Relaxed structures from a DFT study of these cases:
- an O vacancy with added N near the interface of SiO2 on Si(001) (model 2)
- an O vacancy near the interface of SiO2 on Si(001) (model 2)

They can include metastable forms and reference structures, such as a clean host or a free molecule. Learned potentials proposed many of the starting structures, and made any amorphous part.

A periodic cell (H6NO83Si167, net moment 1 μB), relaxed in r2SCAN:
257
Lattice="12.1738 0 0 0 12.1738 0 0.0833 -0.0539 29.9199" pbc="T T T"
H 12.123 8.18 0.059
Si 9.067 6.95 0.208
Si 7.021 10.745 0.536
Si 4.106 5.246 0.668
O 7.85 7.933 0.663
Si 0.932 0.404 0.813
O 8.603 5.574 0.926
H 3.526 1.23 1.115
Si 10.059 3.006 1.088
O 3.858 6.796 1.059
Si 11.162 7.754 1.092
O 2.041 11.419 1.145
Si 4.911 1.759 1.218
Si 0.022 4.096 1.219
Si 10.905 11.64 1.255
Si 7.312 8.841 1.938
O 2.981 9.097 1.888
Si 6.143 0.05 2.211
Si 8.731 4.588 2.229
Si 1.13 2.331 2.295
Si 4.733 3.756 2.371
Si 3.536 7.647 2.416
Si 9.917 1.147 2.479
Si 12.051 6.066 2.464
Si 10.989 9.653 2.466
Si 2.509 10.561 2.456
Si 6.735 4.27 3.534
Si 5.584 7.997 3.506
Si 7.926 0.658 3.635
Si 9.027 9.186 3.621
Si 4.35 11.493 3.616
Si 2.953 3.001 3.68
Si 1.792 6.672 3.706
Si 10.269 5.455 3.821
Si 0.631 10.219 3.83
Si 11.643 1.809 3.873
Si 6.126 6.122 4.897
Si 3.674 1.159 4.977
Si 7.304 2.474 4.99
Si 9.634 7.347 5.045
Si 4.934 9.71 5.017
Si 8.487 10.991 5.019
Si 2.388 4.834 5.051
Si 0.044 12.104 5.13
Si 10.968 3.652 5.157
Si 1.217 8.426 5.17
Si 4.287 5.475 6.309
Si 1.89 0.559 6.419
Si 5.483 1.825 6.352
Si 9.108 3.03 6.426
Si 7.852 6.7 6.406
Si 11.496 7.883 6.434
Si 3.099 9.089 6.405
Si 6.699 10.356 6.407
Si 10.33 11.536 6.405
Si 0.613 4.266 6.486
Si 6.09 0.006 7.744
Si 4.879 3.655 7.718
Si 3.675 7.266 7.748
Si 9.734 1.19 7.763
Si 1.247 2.395 7.772
Si 8.498 4.869 7.766
Si 12.139 6.084 7.819
Si 7.275 8.527 7.771
Si 10.933 9.724 7.783
Si 2.478 10.915 7.776
Si 7.917 0.579 9.115
Si 11.581 1.774 9.119
Si 3.064 3.035 9.117
Si 6.685 4.244 9.127
Si 1.829 6.709 9.125
Si 5.459 7.912 9.136
Si 9.104 9.116 9.128
Si 0.617 10.327 9.118
Si 4.284 11.567 9.126
Si 10.316 5.455 9.157
Si 3.663 1.201 10.496
Si 7.286 2.386 10.47
Si 10.942 3.593 10.467
Si 2.438 4.868 10.461
Si 6.097 6.094 10.478
Si 9.724 7.312 10.492
Si 1.219 8.529 10.511
Si 4.863 9.749 10.497
Si 8.524 10.943 10.495
Si 12.191 12.13 10.512
Si 9.117 2.953 11.818
Si 0.599 4.242 11.794
Si 4.271 5.474 11.82
Si 6.688 10.366 11.843
Si 1.854 0.566 11.876
Si 5.482 1.786 11.872
Si 7.909 6.724 11.854
Si 11.539 7.933 11.859
Si 3.033 9.179 11.877
Si 10.362 11.501 11.875
Si 8.5 4.819 13.094
Si 12.112 6.06 13.133
Si 3.69 7.324 13.149
Si 9.715 1.133 13.219
Si 1.242 2.434 13.151
Si 4.9 3.654 13.182
Si 7.346 8.597 13.216
Si 10.976 9.719 13.325
Si 6.034 12.123 13.268
Si 2.429 10.945 13.35
Si 1.788 6.723 14.384
Si 11.593 1.799 14.472
Si 3.079 3.024 14.511
Si 6.743 4.261 14.53
Si 10.27 5.411 14.475
Si 5.516 7.957 14.516
Si 7.874 0.511 14.602
Si 9.124 9.167 14.7
Si 0.595 10.354 14.765
Si 4.267 11.498 14.752
Si 2.56 4.977 15.691
Si 10.981 3.61 15.804
Si 6.353 6.196 15.815
Si 9.396 7.111 15.848
Si 7.408 2.438 15.851
Si 12.144 0.139 16.032
Si 3.668 1.272 15.973
Si 1.184 8.353 15.95
Si 4.863 9.572 16.118
Si 8.485 10.979 16.165
O 7.868 6.652 16.427
Si 0.598 4.53 17.019
Si 4.224 6.03 17.032
Si 11.485 7.332 17.131
Si 5.574 1.987 17.197
Si 9.355 2.599 17.197
Si 10.099 0.257 17.273
Si 3.214 8.223 17.283
Si 1.794 0.895 17.353
Si 6.746 9.96 17.552
N 0.06 5.963 17.684
O 5.329 3.338 18.071
H 2.16 11.929 18.231
O 6.036 0.851 18.253
O 11.243 8.42 18.319
Si 1.474 2.988 18.517
O 9.118 3.378 18.647
Si 4.275 4.393 18.703
O 3.012 8.541 18.885
O 2.911 3.577 19.044
Si 6.028 11.616 19.032
Si 7.295 8.374 19.33
O 8.848 7.823 19.355
O 9.726 10.227 19.376
O 6.269 7.105 19.482
Si 10.208 8.703 19.505
Si 10.433 11.681 19.462
O 4.53 11.387 19.62
O 0.488 2.894 19.803
O 12.014 11.649 19.881
O 4.884 4.931 20.101
Si 8.895 3.243 20.251
O 7.066 11.729 20.278
O 7.853 2.04 20.525
Si 2.95 8.331 20.491
Si 5.391 6.364 20.648
H 7.097 9.181 20.557
O 9.641 0.201 20.697
O 2.304 0.024 20.782
O 1.463 7.885 20.934
O 11.005 8.587 20.89
O 10.312 2.932 20.959
O 8.245 4.54 20.981
O 4.09 7.277 20.982
Si 3.64 11.281 20.962
Si 8.09 0.531 21.052
Si 11.891 2.741 21.206
O 3.24 9.742 21.207
Si 0.731 12.087 21.177
Si 12.206 7.865 21.686
O 0.133 1.286 21.777
O 11.735 6.328 21.788
O 6.31 6.014 21.944
O 4.532 11.746 22.218
O 0.148 3.816 22.316
Si 7.343 4.809 22.315
O 0.665 10.957 22.304
H 7.89 0.402 22.497
O 6.59 3.434 22.762
Si 12.026 5.261 22.949
O 0.09 8.6 23.143
O 8.253 5.24 23.591
Si 12.219 10.17 23.551
O 1.163 5.777 23.719
Si 4.586 0.019 23.764
O 4.962 1.584 23.758
O 10.712 10.725 23.785
O 10.826 5.289 24.016
Si 6.116 2.646 24.099
O 3.131 11.912 24.42
Si 9.433 4.788 24.613
O 5.702 11.396 24.606
O 9.546 3.172 24.718
O 7.331 1.845 24.828
O 8.202 10.643 24.76
O 6.322 8.879 24.949
O 0.967 10.442 24.865
O 3.242 5.207 25.027
O 5.61 6.353 24.96
Si 9.725 11.088 25.016
O 5.498 3.741 25.104
O 9.671 0.532 25.219
Si 1.657 5.396 25.193
Si 6.721 10.395 25.336
Si 8.838 1.909 25.433
Si 4.75 5.097 25.509
Si 2.381 10.958 25.481
O 0.978 3.97 25.611
Si 6.053 7.603 25.883
O 3.324 9.702 25.872
O 9.214 5.451 26.078
O 1.281 6.614 26.197
O 10.298 10.174 26.22
O 2.913 2.44 26.569
O 7.39 7.246 26.719
O 0.449 1.55 26.818
Si 1.378 2.903 26.77
O 4.867 7.91 26.938
O 2.133 11.733 26.875
O 8.778 2.225 27.016
O 6.664 10.547 26.968
O 4.736 5.168 27.127
H 3.626 2.657 27.179
Si 8.286 6.023 27.273
Si 3.734 8.997 27.281
O 12.015 8.498 27.494
Si 1.092 7.429 27.586
Si 11.12 9.868 27.566
Si 0.895 0.221 27.667
O 7.312 4.815 27.766
O 2.426 8.298 27.923
O 11.991 11.207 27.852
O 5.434 2.922 28.083
O 1.138 3.688 28.147
Si 5.777 4.513 28.159
O 5.502 0.298 28.263
O 4.412 10.06 28.313
Si 5.829 10.871 28.348
O 9.278 0.146 28.492
Si 8.878 1.716 28.53
O 9.159 6.592 28.52
O 0.923 6.279 28.734
O 9.996 9.778 28.758
Si 5.865 1.677 29.041
O 1.273 0.731 29.162
O 7.459 1.821 29.293
Si 1.311 4.786 29.298
O 9.881 2.641 29.397
O 5.497 5.126 29.62
Si 9.387 11.087 29.58
O 2.884 4.716 29.748

A periodic cell (H6NO83Si167, net moment 1 μB), relaxed in r2SCAN:
257
Lattice="12.1738 0 0 0 12.1738 0 0.0833 -0.0539 29.9199" pbc="T T T"
H 12.107 8.192 0.056
Si 9.055 6.963 0.214
Si 7.015 10.758 0.544
Si 4.093 5.257 0.673
O 7.837 7.946 0.666
Si 0.927 0.418 0.807
O 8.589 5.587 0.93
H 3.512 1.244 1.125
Si 10.043 3.021 1.086
O 3.843 6.808 1.058
Si 11.15 7.769 1.094
O 2.035 11.433 1.141
Si 4.898 1.771 1.223
Si 0.006 4.109 1.222
Si 10.898 11.656 1.252
Si 7.3 8.855 1.943
O 2.973 9.112 1.885
Si 6.134 0.066 2.215
Si 8.719 4.603 2.234
Si 1.12 2.345 2.292
Si 4.724 3.77 2.375
Si 3.524 7.662 2.415
Si 9.906 1.162 2.475
Si 12.039 6.081 2.465
Si 10.977 9.671 2.464
Si 2.5 10.577 2.454
Si 6.724 4.289 3.539
Si 5.571 8.012 3.508
Si 7.916 0.678 3.635
Si 9.015 9.206 3.622
Si 4.339 11.51 3.615
Si 2.94 3.018 3.679
Si 1.779 6.691 3.705
Si 10.257 5.476 3.823
Si 0.62 10.239 3.824
Si 11.631 1.827 3.869
Si 6.114 6.143 4.903
Si 3.662 1.178 4.975
Si 7.295 2.494 4.992
Si 2.375 4.853 5.05
Si 9.622 7.369 5.046
Si 4.921 9.728 5.016
Si 8.473 11.012 5.02
Si 0.033 12.123 5.124
Si 10.957 3.671 5.155
Si 1.202 8.448 5.165
Si 4.272 5.494 6.31
Si 1.875 0.582 6.415
Si 5.471 1.846 6.35
Si 9.098 3.053 6.427
Si 7.841 6.728 6.411
Si 11.483 7.91 6.435
Si 3.08 9.115 6.398
Si 6.684 10.378 6.407
Si 10.32 11.56 6.4
Si 0.601 4.289 6.485
Si 6.072 0.029 7.743
Si 4.864 3.672 7.72
Si 3.655 7.293 7.736
Si 9.728 1.212 7.76
Si 1.234 2.417 7.77
Si 8.486 4.894 7.766
Si 12.126 6.11 7.816
Si 7.267 8.559 7.778
Si 10.921 9.754 7.783
Si 2.461 10.941 7.772
Si 7.909 0.595 9.101
Si 11.571 1.801 9.121
Si 3.047 3.052 9.121
Si 6.672 4.268 9.123
Si 1.815 6.739 9.12
Si 5.434 7.945 9.118
Si 9.099 9.156 9.139
Si 0.602 10.362 9.118
Si 4.26 11.6 9.126
Si 10.304 5.485 9.156
Si 7.28 2.396 10.448
Si 12.186 -0.009 10.522
Si 3.629 1.223 10.517
Si 10.932 3.623 10.466
Si 2.424 4.896 10.451
Si 6.063 6.127 10.455
Si 9.713 7.343 10.491
Si 1.204 8.562 10.504
Si 4.843 9.782 10.483
Si 8.527 10.987 10.514
Si 5.479 1.801 11.847
Si 9.103 2.967 11.8
Si 0.592 4.275 11.79
Si 4.252 5.501 11.812
Si 7.869 6.767 11.818
Si 6.673 10.392 11.824
Si 1.819 0.597 11.929
Si 11.531 7.966 11.861
Si 3.018 9.218 11.866
Si 10.371 11.567 11.907
Si 8.425 4.839 13.019
Si 4.91 3.664 13.149
Si 12.102 6.086 13.131
Si 3.65 7.359 13.127
Si 1.225 2.499 13.191
Si 7.315 8.627 13.2
Si 9.758 1.22 13.268
Si 10.969 9.754 13.329
Si 6.024 12.143 13.25
Si 2.398 10.949 13.386
Si 10.164 5.495 14.356
Si 1.779 6.756 14.393
Si 3.118 3.04 14.493
Si 6.723 4.284 14.516
Si 5.48 7.975 14.489
Si 7.875 0.538 14.56
Si 11.596 2.017 14.606
Si 9.096 9.225 14.673
Si 0.563 10.338 14.823
Si 4.262 11.52 14.751
Si 2.696 5.03 15.64
Si 7.419 2.448 15.805
Si 6.33 6.228 15.797
Si 9.329 7.169 15.781
Si 12.156 0.21 16.023
Si 3.689 1.297 15.985
Si 10.84 3.941 15.978
Si 1.087 8.268 16.061
Si 4.831 9.577 16.104
Si 8.473 11.025 16.135
O 7.831 6.702 16.406
Si 0.95 4.31 16.931
N 11.669 5.235 16.968
Si 11.362 6.952 17.022
Si 4.277 6.065 17.058
Si 10.097 0.302 17.227
Si 5.623 2 17.19
Si 9.316 2.615 17.221
Si 3.196 8.222 17.308
Si 1.846 0.81 17.387
Si 6.727 9.988 17.513
O 5.469 3.398 18.016
H 2.248 11.777 18.156
O 6.049 0.897 18.303
Si 1.635 2.862 18.589
O 11.295 7.394 18.6
O 8.947 3.257 18.703
Si 4.379 4.388 18.688
O 10.523 9.944 18.737
O 3.025 8.534 18.919
O 3.086 3.466 19.043
Si 6.01 11.62 19.006
Si 10.64 11.489 19.249
Si 7.294 8.447 19.331
O 8.87 8.016 19.404
Si 10.421 8.478 19.413
O 6.346 7.111 19.46
O 4.518 11.38 19.604
O 12.155 11.765 19.799
O 0.67 2.942 19.881
O 4.965 4.936 20.09
Si 8.933 3.068 20.309
O 7.025 11.626 20.267
Si 3.007 8.32 20.526
O 9.647 11.761 20.51
Si 5.476 6.369 20.63
H 6.999 9.21 20.562
O 8.089 1.76 20.71
O 2.371 0.037 20.848
O 10.432 2.817 20.832
O 11.101 8.639 20.863
Si 8.23 0.185 21.037
O 4.175 7.281 20.983
O 1.534 7.846 20.998
Si 3.692 11.273 20.985
O 8.291 4.354 21.056
Si 11.981 2.729 21.221
O 3.283 9.736 21.239
Si 0.787 12.096 21.173
Si 0.076 7.872 21.706
O 0.206 1.283 21.817
O 11.735 6.344 21.794
O 6.411 6.002 21.909
O 0.63 10.92 22.241
O 4.612 11.726 22.227
O 0.107 3.824 22.349
Si 7.357 4.746 22.331
H 8.13 12.119 22.476
O 6.52 3.421 22.758
Si 12.009 5.28 22.966
O 0.096 8.599 23.164
Si 12.211 10.179 23.533
O 8.237 5.176 23.626
O 1.153 5.787 23.729
Si 4.608 0 23.775
O 4.946 1.571 23.795
O 10.705 10.732 23.774
O 10.806 5.32 24.027
Si 6.102 2.636 24.112
O 3.14 11.881 24.392
Si 9.437 4.772 24.64
O 5.715 11.398 24.644
O 9.591 3.159 24.744
O 7.352 1.85 24.796
O 0.96 10.473 24.838
O 8.209 10.623 24.78
O 3.239 5.191 25.017
O 5.598 6.347 24.959
O 6.316 8.875 24.956
Si 9.73 11.081 25.019
O 5.506 3.732 25.131
O 9.672 0.523 25.229
Si 1.657 5.397 25.198
Si 8.845 1.903 25.436
Si 6.729 10.383 25.359
Si 4.745 5.088 25.514
Si 2.376 10.958 25.469
O 0.967 3.978 25.616
Si 6.043 7.595 25.885
O 3.299 9.691 25.876
O 9.212 5.436 26.101
O 1.298 6.618 26.205
O 10.318 10.166 26.214
O 2.904 2.451 26.57
O 7.38 7.235 26.718
O 0.44 1.556 26.816
Si 1.368 2.909 26.775
O 4.857 7.909 26.938
O 2.132 11.748 26.856
O 8.749 2.221 27.015
O 6.675 10.533 26.99
O 4.724 5.172 27.131
H 3.615 2.653 27.188
Si 8.276 6.019 27.286
Si 3.726 8.997 27.285
O 12.019 8.5 27.497
Si 1.094 7.431 27.595
Si 11.125 9.87 27.57
Si 0.897 0.227 27.661
O 7.3 4.813 27.78
O 2.425 8.298 27.942
O 11.999 11.208 27.852
O 5.419 2.925 28.09
O 1.128 3.691 28.153
Si 5.763 4.516 28.166
O 5.498 0.3 28.262
O 4.407 10.065 28.309
Si 5.825 10.872 28.359
O 9.273 0.155 28.492
Si 8.863 1.722 28.533
O 9.146 6.602 28.527
O 0.912 6.281 28.738
O 9.994 9.788 28.755
Si 5.852 1.678 29.046
O 1.276 0.739 29.155
O 7.446 1.823 29.3
Si 1.3 4.789 29.304
O 9.863 2.656 29.394
O 5.482 5.135 29.623
Si 9.383 11.096 29.579
O 2.872 4.721 29.754

A periodic cell (H6NO83Si167, net moment 1 μB), relaxed in r2SCAN:
257
Lattice="12.1738 0 0 0 12.1738 0 0.0833 -0.0539 29.9199" pbc="T T T"
H 12.126 8.181 0.057
Si 9.069 6.947 0.205
Si 7.032 10.745 0.543
Si 4.106 5.242 0.667
O 7.852 7.932 0.658
Si 0.935 0.41 0.819
O 8.604 5.573 0.925
H 3.526 1.23 1.115
Si 10.061 3.008 1.094
O 3.858 6.793 1.055
Si 11.164 7.754 1.089
O 2.044 11.421 1.138
Si 4.912 1.756 1.218
Si 0.024 4.094 1.22
Si 10.911 11.644 1.261
Si 7.316 8.837 1.938
O 2.985 9.097 1.88
Si 6.146 0.05 2.212
Si 8.733 4.591 2.231
Si 1.134 2.333 2.3
Si 4.737 3.755 2.37
Si 3.537 7.646 2.411
Si 2.512 10.561 2.45
Si 9.918 1.149 2.481
Si 12.053 6.066 2.461
Si 10.991 9.653 2.463
Si 6.738 4.273 3.533
Si 5.585 7.997 3.504
Si 7.926 0.661 3.634
Si 9.029 9.186 3.618
Si 4.35 11.493 3.612
Si 2.957 3.002 3.68
Si 1.793 6.674 3.702
Si 10.271 5.458 3.819
Si 0.634 10.219 3.823
Si 11.644 1.811 3.873
Si 6.126 6.125 4.898
Si 3.675 1.159 4.974
Si 7.306 2.478 4.988
Si 2.389 4.836 5.05
Si 9.635 7.349 5.042
Si 4.935 9.711 5.014
Si 8.487 10.993 5.014
Si 0.045 12.103 5.122
Si 10.97 3.654 5.154
Si 1.216 8.427 5.165
Si 5.485 1.829 6.347
Si 4.286 5.476 6.309
Si 1.888 0.561 6.412
Si 9.111 3.032 6.422
Si 7.854 6.705 6.404
Si 11.495 7.886 6.431
Si 3.096 9.091 6.399
Si 6.7 10.36 6.402
Si 10.332 11.537 6.396
Si 0.614 4.268 6.484
Si 6.095 0.013 7.737
Si 4.874 3.652 7.717
Si 3.674 7.27 7.742
Si 9.741 1.19 7.756
Si 1.244 2.394 7.769
Si 8.5 4.871 7.759
Si 12.137 6.087 7.814
Si 7.278 8.535 7.769
Si 10.929 9.729 7.778
Si 2.472 10.918 7.767
Si 7.929 0.578 9.107
Si 11.581 1.774 9.12
Si 3.057 3.028 9.119
Si 6.688 4.242 9.114
Si 1.825 6.715 9.117
Si 5.459 7.921 9.124
Si 9.105 9.126 9.133
Si 0.609 10.333 9.11
Si 4.28 11.578 9.105
Si 10.316 5.459 9.154
Si 3.648 1.188 10.498
Si 7.295 2.384 10.454
Si 10.942 3.598 10.465
Si 2.432 4.872 10.451
Si 6.101 6.096 10.454
Si 9.725 7.316 10.489
Si 1.212 8.537 10.499
Si 4.857 9.769 10.471
Si 8.531 10.952 10.508
Si 12.185 12.129 10.516
Si 5.488 1.772 11.838
Si 9.114 2.962 11.815
Si 0.596 4.249 11.793
Si 4.278 5.478 11.788
Si 7.902 6.731 11.839
Si 3.03 9.205 11.843
Si 6.673 10.382 11.828
Si 1.839 0.539 11.897
Si 11.539 7.94 11.859
Si 10.369 11.511 11.903
Si 1.243 2.435 13.141
Si 4.92 3.642 13.123
Si 8.497 4.833 13.089
Si 12.121 6.075 13.14
Si 3.696 7.352 13.08
Si 9.714 1.158 13.237
Si 7.314 8.605 13.186
Si 10.979 9.711 13.348
Si 6.013 12.127 13.27
Si 2.385 10.896 13.387
Si 1.855 6.718 14.325
Si 3.127 2.993 14.447
Si 11.6 1.838 14.489
Si 6.729 4.253 14.502
Si 10.261 5.44 14.472
Si 5.486 7.957 14.479
Si 7.852 0.528 14.604
Si 9.08 9.19 14.66
Si 4.234 11.489 14.754
Si 0.582 10.222 14.864
Si 2.648 4.949 15.59
Si 11.012 3.683 15.843
Si 6.279 6.179 15.771
Si 9.255 7.134 15.794
Si 7.406 2.459 15.858
Si 12.15 0.128 16.008
Si 3.663 1.283 15.963
Si 4.826 9.552 16.095
Si 1.149 7.993 16.174
Si 8.473 10.984 16.152
O 7.773 6.649 16.403
Si 0.681 4.798 16.838
Si 4.237 6.012 17.021
N 0.318 6.525 17.001
Si 10.104 0.275 17.228
Si 5.567 1.988 17.201
Si 9.373 2.612 17.196
Si 1.722 1.111 17.299
Si 11.065 7.393 17.27
Si 3.241 8.187 17.326
Si 6.707 9.957 17.515
O 5.273 3.303 18.108
O 6.057 0.864 18.261
H 2.096 0.155 18.371
Si 1.381 3.256 18.441
O 9.123 3.337 18.671
Si 4.256 4.408 18.704
O 10.643 7.413 18.838
O 3.101 8.511 18.936
O 10.293 9.999 18.913
O 2.838 3.691 19.045
Si 6.013 11.604 18.989
Si 10.6 11.551 19.311
O 6.258 7.077 19.53
Si 6.984 8.549 19.492
O 4.53 11.39 19.611
O 0.375 3.078 19.703
Si 10.086 8.633 19.745
O 12.141 11.709 19.83
O 8.52 8.406 20.043
O 4.862 4.913 20.114
O 7.082 11.608 20.215
Si 8.903 3.133 20.265
O 7.967 1.846 20.515
Si 2.982 8.326 20.541
H 6.238 9.304 20.522
O 9.668 11.975 20.577
Si 5.375 6.328 20.688
O 2.383 0.033 20.832
O 1.458 7.937 20.933
Si 8.184 0.316 20.99
O 10.309 2.826 20.992
O 8.22 4.419 20.979
O 11.022 8.767 21.041
Si 3.699 11.272 20.988
O 4.078 7.239 21.061
Si 0.801 -0.035 21.16
Si 11.907 2.806 21.152
O 3.284 9.738 21.249
O 0.261 1.384 21.695
O 11.71 6.438 21.832
Si 0.06 7.96 21.753
O 6.313 5.952 21.96
O 0.129 3.909 22.245
O 4.617 11.722 22.233
Si 7.34 4.74 22.314
O 0.647 11.046 22.316
H 8.028 0.176 22.44
O 6.585 3.37 22.755
Si 12.014 5.321 22.946
O 0.2 8.671 23.208
O 8.257 5.185 23.579
Si 0.069 10.248 23.576
O 1.16 5.802 23.722
Si 4.618 -0.001 23.78
O 4.96 1.569 23.792
O 10.714 10.74 23.793
O 10.82 5.299 24.017
Si 6.122 2.623 24.115
O 3.156 11.895 24.412
Si 9.437 4.771 24.615
O 5.723 11.394 24.648
O 9.572 3.158 24.733
O 7.347 1.832 24.837
O 8.217 10.631 24.78
O 0.958 10.543 24.902
O 3.248 5.197 25.005
O 5.611 6.349 24.96
O 6.329 8.873 24.956
Si 9.736 11.086 25.034
O 5.52 3.742 25.101
O 9.682 0.526 25.246
Si 1.665 5.399 25.188
Si 8.851 1.904 25.448
Si 6.739 10.381 25.361
Si 4.753 5.089 25.503
Si 2.399 10.988 25.506
O 0.976 3.975 25.598
Si 6.051 7.596 25.886
O 3.304 9.703 25.892
O 9.204 5.445 26.072
O 1.306 6.612 26.205
O 10.318 10.168 26.229
O 2.922 2.472 26.545
O 7.384 7.239 26.727
O 0.462 1.552 26.812
Si 1.382 2.911 26.76
O 4.86 7.906 26.934
O 2.182 11.772 26.901
O 8.779 2.231 27.027
O 6.687 10.523 26.993
O 4.731 5.157 27.121
H 3.625 2.634 27.185
Si 8.283 6.015 27.275
Si 3.735 8.994 27.293
O 12.031 8.495 27.495
Si 1.105 7.424 27.595
Si 11.144 9.868 27.573
Si 0.916 0.233 27.673
O 7.309 4.806 27.765
O 12.027 11.202 27.847
O 2.435 8.291 27.946
O 5.436 2.911 28.081
O 1.141 3.692 28.139
Si 5.773 4.504 28.155
O 5.516 0.289 28.263
O 4.424 10.053 28.322
Si 5.842 10.861 28.363
O 9.289 0.148 28.494
Si 8.882 1.717 28.539
O 9.16 6.584 28.518
O 0.922 6.274 28.739
O 10.02 9.784 28.764
Si 5.869 1.669 29.043
O 1.271 0.752 29.17
O 7.463 1.816 29.301
Si 1.312 4.78 29.298
O 9.883 2.645 29.402
O 5.494 5.121 29.614
Si 9.4 11.089 29.583
O 2.884 4.709 29.749
